First-principles data

Within G0W0@ωB97X-D3(BJ)//ωB97X-D3(BJ), gaseous SiH3(OCH2CF3) (name: (2,2,2-trifluoroethoxy)silane) (remark: not checked against measurements) is found to have an electron binding energy of occupied level 18, numbered downward from the highest with degenerate levels taken together of 41.3 eV. Within ωB97M-V/C-PCM//B3LYP-D4, the breaking of the Si-O bond in a cluster model of SiO2, Si(OSiH3)(OH)2-OSiH3, on reaction with F⁻ in the aqueous phase (no further explicit waters, etchant at 1 mol/L, associative path) (remark: this method missed its lab check; with so few waters the barrier may be far off) is found to have an activation free energy at 25 °C (largest rise from the reactants or any earlier minimum) of 39.8 kJ mol⁻¹ and a base-10 logarithm of the per-bond Eyring rate in s⁻¹ at 25 °C and an etchant concentration of 1 mol L⁻¹ of 5.8. the reaction Mo(PhEt)* → Mo(cyclo[C(CHCH3)CHCHCHCHCH])* + H* on Mo(321) (PhEt: ethylbenzene) was studied in harmonic transition-state theory on RPBE//rev-vdW-DF2 (remark: an adsorbate's ring lies on the surface, and has nearly left its metal; the barrier may be too low, as DFT didn't follow the whole path), where its log10 k_fwd (s⁻¹) at 200 °C equals 12.5, its log10 k_fwd (s⁻¹) at 300 °C equals 12.7 and its log10 k_fwd (s⁻¹) at 400 °C equals 12.8. A C atom (bonded to 3 H and N; one of 4 alike) of intact adsorbed Zr(NEtMe)4 on bare Ir(111) slab (θ = 0.63 nm⁻²) was studied in PBEsol ΔSCF on r²SCAN+rVV10 geometries (remark: not checked against measurements), where its core-level C 1s binding-energy shift (relative to C bonded to 3 H and N in gaseous Zr(NEtMe)4, a mean over 4 such atoms, after adding the adsorbate-free surface's work function) equals -0.59 eV. wurtzite ZnO doped with 25% Be on the cation sites ((0001) film, 0% biaxial strain, one Zn36Be12O48 SQS, lowest-barrier unconstrained switching path found, 48 f.u.) was studied in HSE06 on r²SCAN+rVV10 geometries, where its calculated band gap E_g (at the transition state) equals 3.2 eV. An In atom (bonded to 5 O; 3.82 Å from the defect) at interstitial H (charge -1; as H on metal; nearest metals Ga at 1.7 Å, In at 2.3 Å, Ga at 2.9 Å, Ga at 3.2 Å and In at 3.3 Å) in amorphous indium-gallium oxide (3:1 In:Ga) was studied in HSE06 on r²SCAN geometries (remark: such values missed their lab check, which had only other elements; a learned potential made the glass; usually not the lowest form at this charge; the sign means little, as η is near 1), where its C_Q (e²qQ/h) of ¹¹⁵In equals 294 MHz. The reaction Si-O + HF → Si-F + H-O of one molecule with one Si-O bond in non-crystalline Na2Si2O5 (at one 1.57 Å bond picked for a low transition state, with the attacked Si bonded to 4 O, and the leaving O to 1 Si and 3 Na at angles of 99°, 101° and 116° to the bond, in the product) was studied in r²SCAN+rVV10 (remark: a learned potential made the glass; other bonds change too; the molecule falls apart with no barrier; the attacked bond doesn't fully break), where its separation between the Si under attack and the departing O equals 1.65 Å, its r(Si_attacked–F_molecule) equals 1.90 Å, its distance between the F of the molecule and the transferred H equals 3.35 Å and its interatomic distance between the departing O and the migrating H equals 1.04 Å. Within r²SCAN on r²SCAN+rVV10 geometries, the reaction Ta-N + NH3 → Ta-NH2 + H-N of one molecule with one Ta-N bond in non-crystalline Ta3N5 (one representative scissile bond (2.04 Å), attacked Ta centre bound to 6 N, leaving-group N bound to 4 Ta at 99°, 112° and 127° to the scissile bond) (remark: the same calculation in r2SCAN+rVV10 missed its lab check on reaction energies; a learned potential made the glass; other bonds change too; the search is unsure in glasses with a metal; the attacked bond doesn't fully break) is found to have an energy of reaction from the separated gas molecule and glass, negative when energetically favored of 1.54 eV. Within HSE06 on r²SCAN geometries, amorphous Zr2Al2O7 with one added In atom (electron chemical potential at midgap) (remark: not checked against measurements; a learned potential made the glass) is found to have a ground-state charge state of 3 e. Within r²SCAN-D4//ωB97X-D3(BJ), the gas-phase silylation NbCl5 + Si2Cl6 → Nb(SiCl3)Cl4 + SiCl4 (remark: not checked against measurements) is found to have an activation enthalpy at 298 K relative to the separated reactants on the singlet surface of 168.4 kJ mol⁻¹. the reaction Al(CH3CH(CH2)CH3)3* → Al(CH3CH(CH2)CH3)2* + CH3CH(CH2)CH3* on Al-terminated RuAl(100) precovered with 1.2 dmbd per nm² (1.61 nm² cell, dmbd: 2,3-dimethylbutadiene) was studied in r²SCAN+rVV10//rev-vdW-DF2 (remark: the same calculation in rev-vdW-DF2 missed its lab check on clean surfaces' barriers; the clean surface was searched harder than the layer; it binds differently on the clean surface), where its coverage-induced shift of the transition-state energy from its clean-surface value, both relative to the gas phase equals 0.81 eV. Interstitial Fe in monoclinic HfO2 [P21/c] (net spin 4 μB at charge +2 and 3 μB at charge +1) was studied in hybrid DFT (HSE06), where its configuration coordinate displacement ΔQ for the +2/+1 transition equals 2.08 amu^½ Å and its largest single-atom relaxation between charge states +2 and +1 equals 0.12 Å. Within DFT (PBEsol), the band of the C-H stretch of CH3 bonded to C (mixed with the C-H stretch of CH2 bonded to C and two Rh; the higher in wavenumber of 2 such; one mode per cell) at the reacting site before the step Et* + H* → C2H6 (earlier: C2H6 dissociates at a bond to H) on bare rhodium (111) substrate (simulation cell of 1.0 nm²) (remark: such values missed their lab check in r2SCAN+rVV10) is found to have a harmonic vibrational frequency of 2933 cm⁻¹. Within transition-state theory on HSE06-D3(BJ)//r²SCAN+rVV10, the etch step (*O)SiF3 + HCl(g) → *OH + SiClF3(g) (HCl breaking the last Si-O back bond; once the site has reacted with 2 HF) on amorphous SiO2 with a free OH density of 1.4 nm⁻² (initial d(Si-F) = 1.56, 1.57, 1.58 Å and d(Si-O) = 1.59 Å at the reacting Si, 1.59 Å bond broken, cell area 1.45 nm²) (remark: r2SCAN+rVV10 missed its lab check on barriers; one patch of a glass that a learned potential made; one site of one small amorphous model; the surface is metastable, as it has a lower form) is found to have a base-10 logarithm of the reaction rate in s⁻¹ per unoccupied site, starting from the gaseous reactant at 1 Torr and 25 °C of -14.7, a base-10 logarithm of the reaction rate in s⁻¹ per unoccupied site, starting from the gaseous reactant at 1 Torr and 250 °C of -7.6, a base-10 logarithm of the reaction rate in s⁻¹ per unoccupied site, starting from the gaseous reactant at 1 Torr and 600 °C of -3.7, a log10(k/s⁻¹) for barrier crossing from the adsorbed state at 25 °C of -10.7, a log10(k/s⁻¹) for barrier crossing from the adsorbed state at 250 °C of -1.1 and a log10(k/s⁻¹) for barrier crossing from the adsorbed state at 600 °C of 4.0. Within HISS, Hg on Ti's site in rutile TiO2 [P42/mnm] (net spin 1 μB at charge +1 and 0 μB at charge 0) (remark: one charge is never the lowest (negative U); depends on the cell's size; such values missed their lab check) is found to have a spectral width of the emission at T = 0 K (e⁻ capture, initial q = +1) of 0.61 eV. Within DD-r²SCAN, Sc on Sn's site in rutile SnO2 [P42/mnm] (in its lowest form at each charge) (remark: the supercell may bias an open shell's anisotropy; not checked against measurements) is found to have a linear strain dependence of the formation energy under in-plane biaxial tension on (001), defect charge +1, Fermi level pinned at the valence band edge of -77 meV/% and a rate of change of formation energy with axial tensile strain, stress applied along [100] only, charge +1, electron chemical potential at the valence band maximum of -15 meV/%. Within HISS, the •Si≡N3 defect near the Si3N4/GaN(1-100) interface (5.0 Å into the amorphous Si3N4 from interface 2, total charge 0, reaction: Si• + H2 → Si-H + H) (remark: one path at one site in one model; the bonds that change differ from those named; an end point may not be fully relaxed; not checked against measurements) is found to have a ΔE_rxn (separated reactants → separated products) of 0.65 eV. Within r²SCAN molecular dynamics, the recoil ejection of ZnF from the surface of wz-ZnO(10-10) (bare, then O exchanged for 2 F, 6.0/nm²) (12.09 eV recoil along the outward surface normal applied to ZnF as a unit, bridging ligands included, 1 Zn-O, 2 Zn-F and 1 F-Zn surface bonds, Zn 0.75 Å beneath the topmost atom, 1.34 nm² supercell, T = 0 K, single MD trajectory, fragment taken as the kicked atoms with any ligands carried along, less any that detached) (remark: may be off, as the trajectory didn't conserve energy well) is found to have a backward pull on the departing fragment at 95.9 fs of 0.09 eV/Å, a backward pull on the departing fragment at 121.77 fs of 1.82 eV/Å and a backward pull on the departing fragment at 156.18 fs of -0.57 eV/Å. Substitutional C on the In site at the P-core 90° Shockley partial in cubic indium monophosphide [No. 216] (Burgers vector 1/6⟨112⟩, line along ⟨110⟩, glide plane (111), core structure: glide set, with the double-period reconstruction, one defect per 16.7 Å of line) was studied in dielectric-dependent r²SCAN hybrid on r²SCAN geometries (remark: the same calculation in r2SCAN missed its lab check in Si), where its binding energy to the dislocation (positive = attractive) for a mid-gap Fermi level, charge state 0 at the core and +1 in the bulk equals 1.01 eV. free-standing Al2O3(010) (θ parent phase, C2/m, thickness of 10 cation layers) (indices defined for lattice constants 11.8, 2.9, 5.6 Å, nothing adsorbed) was studied in r²SCAN+rVV10 (remark: not checked against measurements), where its effective co-ordination number of cation layer 1, counting inwards from each face and averaging the two equals 4.2. Within DFT-LDA, polar orthorhombic (Pca21) ZrO2 ((101) film at +3% biaxial strain, uniform polarization reversal with the polar and spacer layers swapping roles) (remark: not checked against measurements) is found to have a ferroelectric switching energy barrier of 11.7 meV per formula unit and a half of the polarisation reversal 2P_s along the c-axis of 46.7 μC/cm². Within rev-vdW-DF2 with spin-orbit coupling, a 5-layer stack of H-MoTe2 in AbA BcB AbA CaC AbA stacking (sites labeled bottom to top, uppercase for anions and lowercase for cations) (remark: not checked against measurements) is found to have a valence-band maximum (VBM) at K vs. vacuum above the slab of -4.898 eV, a wavefunction weight on layer 1 from the bottom at the valence band edge E_v of 2 %, a wavefunction weight on layer 2 from the bottom at the valence band edge E_v of 96 %, a wavefunction weight on layer 3 from the bottom at the valence band edge E_v of 2 %, a wavefunction weight on layer 4 from the bottom at the valence band edge E_v of 0.00 % and a wavefunction weight on layer 5 from the bottom at the valence band edge E_v of 0.00 %. Within binary-encounter-Bethe (BEB) theory on G0W0 levels//ωB97X-D3(BJ), gaseous CF3Cl (name: chlorotrifluoromethane) (remark: not checked against measurements) is found to have a 200 eV total electron ionisation (EI) cross-section of 6.93 Å², a 500 eV total electron ionisation (EI) cross-section of 4.46 Å² and a 1000 eV total electron ionisation (EI) cross-section of 2.81 Å². Within hybrid DFT (HSE06), a complex of a Zr-on-Ga substitution and a Be-on-Ga substitution in beta-gallium sesquioxide [No. 12] (q = +1, S = 1/2, 4-fold and 6-fold coordinated Ga sites with mean O–Ga distances of 1.84 and 2.00 Å, approximate C1 symmetry) is found to have a N↑ − N↓ summed over all Be atoms of -0.01 electrons, a N↑ − N↓ summed over all Ga atoms of -0.01 electrons, a N↑ − N↓ summed over all O atoms of 1.02 electrons and a N↑ − N↓ summed over all Zr atoms of 0.00 electrons.